DFT results

Task: estimate the DFT-r2SCAN result for M'-type TaErO4.
Answer: elastic stiffness constant C11 341 GPa, elastic stiffness constant C12 94.3 GPa, elastic stiffness constant C13 131 GPa, elastic stiffness constant C22 197 GPa, elastic stiffness constant C23 98.6 GPa and elastic stiffness constant C33 345 GPa

Task: estimate the DFT-r2SCAN result for orthorhombic RuTmSi (Pnma, #62).
Answer: elastic stiffness constant C44 70.8 GPa, elastic stiffness constant C55 48.2 GPa and elastic stiffness constant C66 85.7 GPa

Q: What does r2SCAN+rVV10 give for monoclinic SnZnSbAs (Cc, #9)?
A: The elastic stiffness constant C11 is 104 GPa, the elastic stiffness constant C12 is 23.2 GPa, the elastic stiffness constant C13 is 43.0 GPa, the elastic stiffness constant C22 is 104 GPa, the elastic stiffness constant C23 is 43.0 GPa and the elastic stiffness constant C33 is 84.9 GPa.

Q: What does r2SCAN+rVV10 give for monoclinic PtCoS4 (P2/m, #10)?
A: The elastic stiffness constant C11 is 70.1 GPa, the elastic stiffness constant C12 is 28.1 GPa, the elastic stiffness constant C13 is 30.6 GPa, the elastic stiffness constant C22 is 218 GPa, the elastic stiffness constant C23 is 75.8 GPa and the elastic stiffness constant C33 is 230 GPa.

Task: estimate the r2SCAN+rVV10 result for monoclinic C11H8Cl2N2OZn (C2/c, #15).
Answer: elastic stiffness constant C11 14.3 GPa, elastic stiffness constant C12 9.8 GPa, elastic stiffness constant C13 12.7 GPa, elastic stiffness constant C22 25.3 GPa, elastic stiffness constant C23 14.7 GPa and elastic stiffness constant C33 33.1 GPa

Task: estimate the DFT-r2SCAN result for diopside (MgCaSi2O6).
Answer: elastic stiffness constant C46 5.8 GPa

Task: estimate the r2SCAN+rVV10 result for 3R-MoTe2 (R3m, #160).
Answer: elastic stiffness constant C11 128 GPa, elastic stiffness constant C12 33.5 GPa, elastic stiffness constant C13 14.0 GPa, elastic stiffness constant C33 38.4 GPa, elastic stiffness constant C44 15.4 GPa and elastic stiffness constant C14 3.5 GPa

Task: estimate the r2SCAN+rVV10 result for C10H18N2O7Zn (P-1).
Answer: elastic stiffness constant C11 30.7 GPa, elastic stiffness constant C12 22.2 GPa, elastic stiffness constant C13 16.7 GPa, elastic stiffness constant C22 113 GPa, elastic stiffness constant C23 16.8 GPa and elastic stiffness constant C33 28.1 GPa